Formula & Space group & Theory & E_f [eV per atom] \\
\hline
Pb2CdSnS4 & R3m, rhombohedral & DFT-HSE06 & -0.50 \\